Within DFT-r2SCAN, an atom of aluminum in place of silicon at the coincidence boundary between Si-terminated (111) CoSi$_{2}$ and N-terminated (0001) TaN of the WC structure type (1 solute per 0.86 nm², 7:12 surface unit cell match, twist angle 10.9°, TaN strain -2.2% and -2.2%) (remark: not checked against measurements; an idealized interface, with no sites tried inside the TaN; a lower structure may exist; the clean interface may be only metastable; the conductor would break within itself first; the fracture surfaces are metastable) is found to have a free-surface segregation energy from a substitutional site in bulk CoSi2 (negative if bound) (solute on the TaN fracture surface) of -1.14 eV.